| formula | case | method | remark | E_vac − E_VBM(bulk) at the positive polar surface [eV] | ionisation energy from the bulk band edge (polarisation's negative face) [eV] |
|---|---|---|---|---|---|
| a free-standing (111) film of 4 cation layers cut from polar orthorhombic (Pca21) HfO2 | polar axis c, bare | HSE06 on r²SCAN+rVV10 geometries | this method missed its lab check; the k-mesh can miss a band edge | 7.18 | 9.05 |